DFT results

## aqueous [Sr(C6H5O7)(H2O)5]⁻, dodecahedral, singlet, ligand bound by 1 alcohol OH and 2 carboxyl O, protonated at coordinated alcohol O; ligand, in any protonation state: citrate
B3LYP-D4/C-PCM with no outer waters results
shortest Sr–O bond distance to the ligand's carboxyl O: 2.537 Å
longest bonded Sr–O(carboxy) distance: 2.573 Å
bond length from Sr to the ligand's alcohol OH: 2.549 Å
minimum Sr–O(H2O) bond distance: 2.604 Å
largest Sr–O<sub>w</sub> bond distance: 2.680 Å